{"formula": "TiCo2Al", "sg": "P4/mmm", "xc": "SevenNet-l3i5 (machine-learned potential)", "elastic constant C44 [GPa]": 69.64, "Poisson's ratio (Hill average)": 0.361, "longitudinal speed of sound in a polycrystal [km/s]": 6.435, "transverse speed of sound in a polycrystal [km/s]": 2.997, "elastic Debye temperature [K]": 435.9}
{"formula": "Y2O2Te", "sg": "I4/mmm", "xc": "r²SCAN", "calculated smallest direct gap [eV]": 2.783}
{"formula": "Ag (metallic silver)", "expt.": "bulk modulus 101 GPa", "xc": "PBE+rVV10L", "bulk modulus [GPa]": 102}
{"formula": "Cs2SnGeBr6", "sg": "P4/m, tetragonal", "case": "(100) biaxial strain, ε∥ = +2.4%, ε⊥ = 0", "xc": "GGA-PBE", "hole mass (harmonic mean over directions) [m_e]": 0.063}
{"formula": "Mg2CdV2O8", "sg": "P21/c", "xc": "PBE+U", "largest spin moment on one atom [μB]": 0.000}
{"formula": "wurtzite aluminium arsenide", "sg": "P63mc, hexagonal", "xc": "CHGNet 0.3.0 (machine-learned potential)", "lowest optical phonon at the zone centre (negative if imaginary) [cm⁻¹]": 61.63}
{"formula": "TiCoCuAl", "sg": "P4mm, tetragonal", "xc": "MACE-MPA-0 (machine-learned potential)", "remark": "doubtful: it relaxed to a cell whose proportions differ from the given one's by over 8%", "formation energy [eV/atom]": -0.36}
{"formula": "YSc2GaN4", "sg": "R3m, rhombohedral", "xc": "PET-OMAD-S (machine-learned potential)", "formation energy [eV/atom]": -1.51}
{"formula": "AlB2N3", "sg": "Cmcm, orthorhombic", "xc": "LDA", "remark": "doubtful: it includes the strain energy of another functional's geometry", "formation energy [eV/atom]": -1.22}
{"formula": "Lu4Ni13B4", "sg": "Cmmm, orthorhombic", "xc": "GGA-PBE", "volume [Å³/atom]": 13.0}
{"formula": "Cs2Al2Br3F3", "sg": "R3m, rhombohedral", "xc": "LDA", "density [g/cm³]": 4.184, "mean distance to the nearest neighbour [Å]": 2.419, "lattice constant a [Å]": 7.166, "lattice constant c [Å]": 16.50, "mean distance from the Al site to its 3 nearest neighbours [Å]": 2.249}
{"formula": "SiO2 (silicon(IV) oxide)", "sg": "Fd-3m, cubic", "case": "(111) biaxial strain, ε∥ = +1%, ε⊥ = 0", "xc": "Tersoff (force field)", "lowest optical phonon at the zone centre (negative if imaginary) [cm⁻¹]": -247.2}